TASK run on N on O's site near the interface of amorphous HfO2 on amorphous InGaZn4O7, 4.0 Å into the amorphous InGaZn4O7 from interface 2, at a site bonded to 1 Ga + 2 Zn (remark: one site in one model; a metastable level in HSE06; the glass itself may hold the carrier; includes a wider rearrangement of the stack; not converged with the cell's size; an unsure charge correction; the same calculation in HSE06 missed its lab check) finished: ε(+5/+4) − E_VBM, a-InGaZn4O7 = 1.31 eV
HSE06 on r2SCAN geometries run on single La impurity in porous organosilicate glass (SiCOH) with methyl groups numbering two-thirds of the Si atoms, defect charge +1, EF at mid-gap, mean over cells (lowest-energy site in each) (remark: not checked against measurements; the glass is a bond-switching model) finished: solution energy relative to a free La atom = -4.86 eV
harmonic transition-state theory on r2SCAN+rVV10//rev-vdW-DF2 run on reaction SiH3Cl* → SiH3* + Cl* on Si-terminated tetragonal MoSi2(112) precovered with 3.6 (Cp) per nm², simulation cell of 1.65 nm² in the surface plane (remark: the same calculation in rev-vdW-DF2 missed its lab check on clean surfaces' barriers; the barrier may be too high, as the path starts above the reactants' lowest state; the layer rearranges into a higher form than its reference, and a lower one may exist; the search may have missed a lower arrangement of the layer) finished: log₁₀ of the forward rate constant kf (s⁻¹) at 200 °C = -2.1, log₁₀ of the forward rate constant kf (s⁻¹) at 300 °C = 0.3, log₁₀ of the forward rate constant kf (s⁻¹) at 400 °C = 1.9, base-10 logarithm of the reaction probability per incident gas molecule at 300 °C, if not blocked by the layer = -12.9
ωB97M-V//r2SCAN+rVV10 run on bare CaO(100), reaction Ca* + 2 HCl(g) + 2 pyridine(g) → Ca vacancy holding 2 H + CaCl2(py)2(g) (py = pyridine) at a top Ca atom (originally bonded to 5 O), 1.37 nm² cell (remark: not checked against measurements) finished: energy change of the overall reaction per etched atom = -2.20 eV
rev-vdW-DF2 run on H2O coadsorbed with EtCp on Ir(111) (EtCp preadsorbed at 1.9 nm⁻²), simulation cell of 1.61 nm² in the surface plane finished: r_max(O–H), adsorbate-internal bonds = 0.99 angstrom
r2SCAN on r2SCAN+rVV10 geometries run on Pca2_1 ZrO2 (001) slab in vacuum (12 cation layers), c-axis polarization, 1×2 surface periodicity, positive face gaining and negative face losing 1 O²⁻ per 53 Å² (remark: not checked against measurements; rough, as the bare film leaves this phase) finished: reaction energy ΔEr for placing charges on the bare slab's two surfaces (per pair, exothermic if negative) = 2.042 eV
HSE06 on r2SCAN geometries run on amorphous InZnO_x (In/Zn = 1/2), O atom (neighbours Zn at 1.97 Å (which has 4 O), Zn at 2.01 Å (4 O), In at 2.09 Å (5 O), In at 2.24 Å (5 O); 2.53 Å from the defect) at an O vacancy with one H 2.4 Å away (charge -1; as H on metal; the missing O was bonded to 2 In and 2 Zn; the metals nearest to the vacant site are In at 1.8 Å, Zn at 2.2 Å, In at 2.4 Å, Zn at 2.4 Å and Zn at 3.5 Å) (remark: such values missed their lab check; a learned potential made the glass; it may ionize in a larger cell; metals trap two of the electrons, and in HSE06 such forms are almost never as stable as charge +1) finished: ¹⁷O quadrupole coupling constant (C_Q) = 1.48 MHz, EFG tensor asymmetry = 0.10
LAK on r2SCAN geometries run on amorphous InGaZnO4 cooled from the melt at 3 K/ps, Ga atom (bonded to 5 O at 1.86 to 2.00 Å), defect-free, melt-quenched sample 6 (remark: such values missed their lab check; a learned potential made the glass) finished: nuclear quadrupole coupling constant C_Q of ⁷¹Ga = -6.7 MHz
HSE run on anatase TiO2 (I41/amd, No. 141), F_O-Y_Ti complex, charge +1, spin 1/2, about C2v symmetry, nucleus: Y with 5 O at 2.14 to 2.33 Å and 1 F at 2.22 Å, part of the defect, 2.33 Å from the atom with the most spin (remark: a lower, rearranged state exists; the isotropic part lacks core polarization) finished: isotropic part of the ⁸⁹Y hyperfine tensor = 5.13 MHz, axial component b of the ⁸⁹Y hyperfine tensor (where A∥ = a + 2b) = -0.46 MHz
HISS run on O vacancy near the interface of SiO2 on relaxed Si0.25Ge0.75(001), 0.4 Å from interface 2 on the Si0.25Ge0.75 side, site with 2 Si neighbors (remark: one site in one model; shallow levels aren't counted) finished: lowest-energy charge state over the entire Si0.25Ge0.75 bandgap = 0.00 e
rev-vdW-DF2 run on the transition state for diffusion of H into the Ru(10-11) surface, the most weakly bound atom of an adsorbed layer of 15.1 H atoms/nm² (10 per cell), with the others left on the surface, between its most stable site up to 2.15 Å deep and that 2.15 to 4.3 Å deep finished: maximum host-atom displacement induced by all H atoms in the cell = 0.22 angstrom, host-lattice strain energy per cell due to all H atoms = 0.62 eV
ωB97X-D3(BJ) run on transition state for conversion of TaH2(CH3)Cl2 and H2 into TaH3Cl2 and CH4 by homogeneous vapor-phase protonolysis, on the S = 0 spin surface finished: r(H–C) for the bond being formed = 1.49 angstrom, Mayer bond order of the forming H-C bond = 0.29
rev-vdW-DF2 run on reaction SiH2I2* → SiHI2* + H* on Si-terminated CoSi2(111) precovered with 2.7 Me-amd per nm², 1.49 nm² cell, Me-amd: N,N'-dimethylacetamidinate (remark: this method missed its lab check on clean surfaces' barriers; the layer has a lower arrangement that the search missed; the barrier may be too low, as DFT didn't follow the whole path) finished: barrier height from the adsorbed reactant to the transition state = 0.47 eV, transition-state energy relative to the gas-phase reactant = -0.25 eV
r2SCAN with a full core hole run on amorphous In-Ga oxide (In:Ga = 2:1), O atom (neighbours In at 2.07 Å (which has 5 O), In at 2.07 Å (5 O), In at 2.09 Å (6 O)), defect-free, quenched sample 6, 1 eV broadening, energy scale calibrated to ZnO's measured peak (remark: such values missed their lab check; a learned potential made the glass) finished: E_onset (O K-edge, σ = 0.25 Mb) = 531.49 eV, O K-edge XAS centroid (528–548 eV) = 538.46 eV, photon energy of the 1st of 4 absorption maxima at the oxygen K edge = 533.2 eV, photon energy of O K-edge absorption peak 2 of 4 = 538.4 eV, energy position of peak 3 of 4 in the O K-edge absorption spectrum = 543.8 eV, O K-edge XAS peak position (4th of 4 peaks) = 546.8 eV
r2SCAN on HSE06 geometries run on monoclinic HfO2, C_O-Sc_Hf complex, +1 charge state, total spin 1, O site with 3 bonds to Hf averaging 2.08 Å, approximate point group C1 (remark: the ground state is unsure) finished: combined contribution of all carbon atoms to the net spin magnetisation = 1.20 electrons, combined contribution of all hafnium atoms to the net spin magnetisation = 0.17 electrons, combined contribution of all oxygen atoms to the net spin magnetisation = 0.52 electrons, combined contribution of all scandium atoms to the net spin magnetisation = 0.10 electrons
rev-vdW-DF2 run on Rh(100)-adsorbed Rh(CH3C(O)CHC(CH2)O)(C2H4)2 (remark: this method missed its lab check; some starts fell apart, so it may be short-lived) finished: formation energy ΔEf with respect to solid rhodium and gaseous CH4, H2O and H2 = 7.07 eV
PBEsol on r2SCAN+rVV10 geometries run on metal-ferroelectric-metal stack of (111)-oriented Pca2_1 Hf0.5Zr0.5O2 and Pt(111) electrodes at zero bias, 6 cation planes thick, ordered alloy, fcc Pt strained to fit the film, abrupt single-domain model, polarization counted from cubic fluorite, with La in place of all the outermost cations and 1/2 O removed for each outermost cation at its top interface, polarized away from the top interface (remark: not checked against measurements; an electrode reconstructed in the reference capacitor) finished: shift in the top-electrode electron injection barrier, referenced to the stoichiometric interface = 0.92 eV
PBEsol ΔSCF on HSE06 geometries run on non-crystalline Al2O3 layer over a non-crystalline In3GaZn2O8 underlayer, O atom (bonded to 3 Al at 1.83 to 2.13 Å and 1 In at 2.36 Å; 2.3 Å from the defect's centre; 2.0 Å into the amorphous Al2O3 from the interface) at an O vacancy (charge 0; 1.2 Å into the amorphous Al2O3 from the interface) in a stack (remark: atoms' shifts narrowly missed their lab check; one small model of the interface) finished: O 1s core-level shift relative to the same atom in the defect-free structure = 0.50 eV, O 1s ΔBE, initial-state part (with defect minus without, same atom) = 0.80 eV, final-state contribution to the O 1s core-level shift relative to the same atom without the defect = -0.30 eV
r2SCAN on r2SCAN+rVV10 geometries run on clean (110) surface of tungsten, surface W atom (bonded to 10 W, and to 3 C of the adsorbate; 0.1 Å above the adsorbate-free surface's top heavy atom) beside intact adsorbed Mo(C6H6)2, θ = 0.88 nm⁻² (remark: partly dissociated, with a bond stretched by over 18%) finished: ground-state Bader charge of W = 0.41 e, Bader atomic charge q(W) in the core-hole final state, hole charge counted = -0.20 e
r2SCAN-D4/SMD//B3LYP-D4 run on Si(CH3)(OH)2–OSiH3 + H3O⁺(aq) (Si–O acid hydrolysis, low-k OSG cluster model), microsolvated by 4 extra waters, 1 mol/L etchant, associative route (remark: this method missed its lab check; in ωB97M-V/SMD it lies below a neighboring minimum, so is no barrier from that side; probably too high, as the hydronium must stay beside the bond) finished: Gibbs activation energy ΔG‡ of TS1 measured from the separate reactants (2 H transfers with formation of the Si-O bond, 25 °C) = 73.6 kJ/mol
HSE06 on r2SCAN geometries run on amorphous InZnO_x (In/Zn = 5/1), O atom (neighbours In at 2.03 Å (which has 6 O), In at 2.03 Å (6 O), In at 2.10 Å (6 O); 3.63 Å from the defect) at an O vacancy holding one H (charge -1; as H on metal; the missing O was bonded to 3 In; nearest metals In at 1.8 Å, In at 2.1 Å, In at 2.4 Å, In at 3.4 Å and In at 3.6 Å) (remark: such values missed their lab check; a learned potential made the glass; it may ionize in a larger cell; metals trap two of the electrons, and in HSE06 such forms are almost never as stable as charge +1) finished: ¹⁷O quadrupole coupling constant (C_Q) = 4.36 MHz, EFG tensor asymmetry = 0.15
harmonic transition-state theory on rev-vdW-DF2 run on reaction Cu(hfac)(cod)* → Cu(cod)* + hfac* on Al-terminated θ-CuAl2(001) precovered with 15.9 Al per nm², 1.83 nm² cell, cod: 1,5-cyclooctadiene, hfac: hexafluoroacetylacetonate (remark: this method missed its lab check on clean surfaces' barriers; the surface itself rearranges; the saddle has no imaginary mode on a rigid slab; may be too fast, as any rise to the separated fragments isn't counted) finished: log₁₀ of the forward rate constant kf (s⁻¹) at 200 °C = 10.5, log₁₀ of the forward rate constant kf (s⁻¹) at 300 °C = 10.9, log₁₀ of the forward rate constant kf (s⁻¹) at 400 °C = 11.1
HSE06-D3(BJ) on r2SCAN+rVV10 geometries run on bilayer of GaSe-type Ga2SSe (Se-Ga-Ga-S from the bottom) on ZrS2 sliding from AbC AbbA to AbC BccB stacking, bottom-up stacking notation, uppercase anions, strained into a commensurate 1×1 cell (remark: not checked against measurements) finished: change in the electrostatic potential rise from the vacuum below to the vacuum above = -15.4 mV, switchable 2D sheet polarization (half the size of the change in dipole per area normal to the plane) = 0.068 pC/m
DD-r2SCAN run on β-SiC, C_Si-C_Si complex, most favourable atomic arrangement for each defect charge (remark: the pair may not be bound; not checked against measurements) finished: minimum principal component of the elastic dipole tensor for q = 0 (positive = expansive) = -28.9 eV, second-largest principal component of the elastic dipole tensor for charge state 0 (positive if the defect expands the lattice) = -28.5 eV, P1 in the 0 charge state (elastic dipole principal values ordered P1 ≥ P2 ≥ P3, positive for dilatation of the crystal) = -27.1 eV
DD-PBE0 on HSE06 geometries run on rutile SnO2 (P42/mnm, No. 136), Cr_Sn defect, charge +2, spin 1, about C2v symmetry, nucleus: Sn with 6 O at 2.02 to 2.21 Å, 4.08 Å from the atom with the most spin, mean of 2 alike (remark: the isotropic part lacks core polarization) finished: isotropic component of the tin-119 hyperfine tensor = 58.5 MHz, anisotropic ¹¹⁹Sn hyperfine coupling constant b (A∥ = a + 2b) = 2.90 MHz
RPBE on r2SCAN geometries run on P atom inserted into amorphous Mo2C, initially placed in the largest voids and relaxed, averaged over sites (remark: the same calculation in r2SCAN missed its lab check; a learned potential made the glass; single hops understate the barrier to diffusion) finished: lowest single-hop migration barrier = 1.30 eV, E_sol at the saddle point of the easiest hop, referenced to bulk P = 1.13 eV
r2SCAN+rVV10 with HSE06 band edges run on stibnite Sb2S3 (Pnma, No. 62), Pd_Sb defect, substitutional on Wyckoff site 4c, surrounded by 5 sulfur atoms at a mean 2.70 Å, atoms taken from and returned to the pure elements (remark: not checked against measurements) finished: E_form (EF at midgap) = 0.82 eV, ground-state defect charge for EF − EV = Eg/2 = -1 e
r2SCAN+rVV10 run on α-cristobalite SiO2(101) with 4.9 single silanols per nm², band of the rock of CH3 bonded to Si (the highest in wavenumber of 3 such; 3 modes per cell) at the reacting site before the step O-SiMe3* + ZrCl4 → O-ZrCl3* + SiMe3Cl (earlier: SiMe3(NMe2) binds at O-H and loses NMe2 as HNMe2), 1.6 nm² cell (remark: such values missed their lab check in r2SCAN+rVV10) finished: harmonic freq. (intensity-weighted avg.) = 856 cm⁻¹, harmonic vibrational frequency upon H-to-D isotopic substitution = 753 cm⁻¹
ωB97M-V/SMD//B3LYP-D4 run on the aqueous cleavage of the Ge-O bond of Ge(SiH3)3-OH (a cluster model of SiGe) by HF with H3O⁺, 3 further explicit waters, etchant at 1 mol/L, its parts already together, associative path (remark: this method missed its lab check) finished: reactant-complex free energy at 25 °C, referenced to the free reactants = 6.8 kJ/mol, ΔGIM relative to the sum of the isolated reactants (adduct intermediate, T = 25 °C) = 6.9 kJ/mol, ΔG(separated reactants → product complex) at 25 °C = 0.0 kJ/mol
binary-encounter-Bethe (BEB) theory on G0W0 levels//ωB97X-D3(BJ) run on gaseous Ru(C2Me2)(CO)3, name: (2-butyne)tricarbonylruthenium (remark: not checked against measurements) finished: maximum total EI cross section = 25.5 Å², position of the maximum in the electron ionisation cross-section = 80 eV
r²SCAN run on a-Ga2O3, Ga atom (bonded to 4 O; 3.34 Å from the defect) at an O vacancy holding one H (charge +1; as H on metal; the missing O was bonded to 3 Ga; nearest metals Ga at 1.7 Å, Ga at 2.1 Å, Ga at 2.3 Å, Ga at 3.3 Å and Ga at 3.3 Å) (remark: such values missed their lab check; a learned potential made the glass; the sign means little, as η is near 1) finished: nuclear quadrupole coupling constant C_Q of ⁷¹Ga = 17.9 MHz, EFG tensor asymmetry = 0.91
LAK on r2SCAN geometries run on amorphous In-Ga-Zn oxide (In:Ga:Zn = 1:3:2), O atom (bonded to 1 In and 2 Zn at 1.88 to 2.07 Å), defect-free, quenched sample 8 (remark: such values missed their lab check; a learned potential made the glass) finished: ¹⁷O quadrupole coupling constant (C_Q) = 5.09 MHz